{"formula": "gas-phase ion-pair formation e⁻ + NbCl5(SMe2) → NbCl5⁻ + Me2S⁺ + e⁻", "xc": "PBE0-D3(BJ)//ωB97X-D3(BJ)", "remark": "not checked against measurements", "Eth (thermochemical, 0 K) [eV]": 6.18}
{"formula": "hydroxylated β-Ga₂O₃(010) surface with 5.8 terminal and 5.8 bridging OH groups per nm²", "case": "C atom (in C9H24HfN3; bonded to 3 H and N; one of 3 alike) of the adsorbed product of the step O-H* + Hf(NEtMe)4 → O-Hf(NEtMe)3* + HNEtMe, surface concentration Γ = 0.73 nm⁻²", "xc": "HSE06 ΔSCF on r2SCAN+rVV10 geometries", "remark": "not checked against measurements; the product may have lower forms", "core-level shift of C 1s, referenced to C bonded to 3 H and N in isolated Hf(NEtMe)4, mean of 4 such atoms [eV]": -1.02}
{"formula": "the gas-phase ligand exchange MoCp2Cl2 + Al(CH3)3 → Mo(CH3)Cp2Cl + Al(CH3)2Cl", "xc": "transition-state theory with Eckart tunneling on PBE0-D3(BJ)//ωB97X-D3(BJ)", "remark": "not checked against measurements; spin-contaminated; a far lower saddle may exist; another path may be far faster", "log10 rate constant (cm3 molecule-1 s-1, 100 °C, high-P limit)": -19.4, "log10 rate constant (cm3 molecule-1 s-1, 200 °C, high-P limit)": -18.6, "log10 rate constant (cm3 molecule-1 s-1, 300 °C, high-P limit)": -18.1, "log10 rate constant (cm3 molecule-1 s-1, 400 °C, high-P limit)": -17.7}
{"formula": "Ge(111), with one H on each top Ge atom", "case": "band of the antisymmetric N-C stretch of CH3 bonded to N (3 modes per cell) at the reacting site after the step Ge-H* + Hf(NMe2)4 → Ge-Hf(NMe2)3* + HNMe2, 1.2 nm² cell", "xc": "r2SCAN+rVV10", "remark": "the product may have lower forms", "mean bond distance of the stretching bonds [Å]": 1.449, "axial component of the bond's Cartesian interatomic force constant [eV/Å²]": 20.4}
{"formula": "pristine (110) surface of rutile GeO₂", "case": "ordered monolayer of the alcohol C10H5F17O (R-OH → RO* + H*, R = 1H,1H,2H,2H-perfluorodecyl, H* on a surface anion)", "xc": "rev-vdW-DF2", "remark": "not checked against measurements; sensitive to the slab's thickness; a small difference, which magnifies errors", "energy change per molecule added on taking the packing density from 2.24 to 2.80 per nm² (negative if energy is released) [eV]": -2.1}
{"formula": "the reaction Hf(NH3)Cp2* → HfCp2* + NH3* on Hf/N-terminated HfN(100)", "xc": "RPBE//rev-vdW-DF2", "remark": "the saddle has no imaginary mode on a rigid slab", "activation energy from the adsorbed reactant [eV]": 0.31}
{"formula": "an O vacancy with added 2 H near the interface of amorphous HfO2 on amorphous SiO2 (model 2)", "case": "0.3 Å into the amorphous HfO2 from interface 1", "xc": "TASK", "remark": "one site in one model; a metastable level in HSE06; includes a wider rearrangement of the stack; its depth differs with its charge; the same calculation in HSE06 missed its lab check", "(+2/+1) charge transition level above the a-HfO₂ VBM [eV]": 4.63}
{"formula": "monoclinic ZrO2", "sg": "P21/c", "case": "Au on Zr's site, charge 0, spin 1/2, about C1 symmetry, nucleus: O with 3 Zr at 2.08 to 2.18 Å and 1 O at 2.38 Å, 2.38 Å from the atom with the most spin", "xc": "DFT-HSE06", "remark": "this charge is never the stable one", "isotropic hyperfine interaction with the oxygen-17 nucleus [MHz]": -34.6, "anisotropic part b of the ¹⁷O hyperfine interaction (A∥ = a_iso + 2b) [MHz]": -28.4, "¹⁷O NQCC [MHz]": -2.24, "quadrupolar asymmetry parameter ηQ": 0.41, "atomic spin population (Voronoi partitioning) [electrons]": 0.169, "PAW-sphere s spin population of the atom [electrons]": 0.005}
{"formula": "reaction Co(EtCp)2(g) + 4 chd(g) → Co(s) + 19/3 C6H6(g) + 6 H2(g)", "case": "chd: 1,3-cyclohexadiene", "xc": "ωB97M-V with measured sublimation enthalpies", "remark": "this method missed its lab check", "ΔHr at 298 K [eV]": -1.19}
{"formula": "reaction CH3* → CH2* + H* on Si-terminated IrSi(011) (axes b < a < c) precovered with 8.9 CH3 per nm²", "case": "cell cross-section 1.57 nm^2", "xc": "optB88-vdW//rev-vdW-DF2", "remark": "the same calculation in rev-vdW-DF2 missed its lab check on clean surfaces' barriers; the layer has a lower arrangement that the search missed", "activation energy from the adsorbed reactant [eV]": 0.56, "reverse Ea relative to isolated adsorbed products [eV]": 1.01, "TS energy shift, covered minus clean surface, gas-referenced [eV]": 0.67}
{"formula": "Ir", "sg": "Fm-3m", "case": "cleavage through a sheet of Se on Ir sites in the (111) plane, 3.91 Se per nm² or 1 per 4 primitive cells of the plane, neutral cell, cut between atomic planes 2.22 Å apart", "xc": "DFT-r2SCAN", "rigid decohesion energy at an opening of 0.25 Å [J/m2]": 0.423, "rigid decohesion energy at an opening of 0.45 Å [J/m2]": 1.038, "rigid decohesion energy at an opening of 0.65 Å [J/m2]": 1.658, "rigid decohesion energy at an opening of 0.9 Å [J/m2]": 2.318, "rigid decohesion energy at an opening of 1.4 Å [J/m2]": 3.185, "rigid decohesion energy at an opening of 2.2 Å [J/m2]": 3.760}
{"formula": "2×1-reconstructed Si₀.₅Ge₀.₅(100) with one H on each dimer atom, modified by H-to-Cl replacement at 3.3 per nm²", "case": "recoil ejection of SiCl from the surface, outward-normal kick to the whole SiCl group, 2 Si-Si and 1 Si-Ge bonds to the surface, Si 2.00 Å below the highest atom, 1.22 nm² cell, 0 K, one trajectory, 9.558 eV recoil", "xc": "r2SCAN molecular dynamics", "vertical displacement of SiCl at 9.69 fs [Å]": 0.51, "vertical displacement of SiCl at 20.1 fs [Å]": 1.01, "vertical displacement of SiCl at 33.47 fs [Å]": 1.55, "vertical displacement of SiCl at 48.68 fs [Å]": 2.06, "vertical displacement of SiCl at 64.08 fs [Å]": 2.50, "vertical displacement of SiCl at 86.08 fs [Å]": 3.04}
{"formula": "adsorbate-free α-quartz SiO₂(0001) closed by ≡Si-O-Si≡ bridges", "case": "band of the antisymmetric Si-C stretch of CH3 bonded to Si (mixed with the rock of CH3 bonded to Si; one mode per cell) at the reacting site after the step SiMe3(NMe2) → SiMe3* + NMe2*, supercell cross-section 1.4 nm²", "xc": "rev-vdW-DF2", "remark": "such values missed their lab check in r2SCAN+rVV10; the product may have lower forms", "harm. freq. [cm-1]": 666}
{"formula": "β-Si3N4", "sg": "P63/m", "case": "B on Si's site next to Mg on Si's site, charge 0, spin 1/2, about C1 symmetry, nucleus: Si with 4 N at 1.70 to 1.92 Å, 2.72 Å from the atom with the most spin", "xc": "DD-PBE0 on HSE06 geometries", "remark": "the isotropic part lacks core polarization", "²⁹Si Fermi contact term [MHz]": -42.9, "anisotropic ²⁹Si hyperfine constant b (A∥ = a + 2b) [MHz]": -4.35}
{"formula": "amorphous Ga-Zn mixed oxide with a molar Ga-to-Zn ratio of 1:1", "case": "O atom (bonded to 1 Ga and 2 Zn; 2.90 Å from the defect) at an O vacancy (charge 0; the missing O was bonded to 1 Ga and 2 Zn; nearest metals Ga at 1.5 Å, Zn at 1.8 Å, Zn at 2.1 Å, Ga at 2.8 Å and Ga at 3.3 Å)", "xc": "LAK on r2SCAN geometries", "remark": "such values missed their lab check; a learned potential made the glass; the sign means little, as η is near 1", "C_Q(¹⁷O) [MHz]": 4.83}
{"formula": "amorphous In-Zn oxide (In:Zn = 5:1)", "case": "O atom (bonded to 4 In at 2.12 to 2.38 Å) (the lower in coupling of 2 such), defect-free, quenched sample 7", "xc": "r2SCAN with semicore states", "remark": "such values missed their lab check; a learned potential made the glass", "C_Q(¹⁷O) [MHz]": -2.56}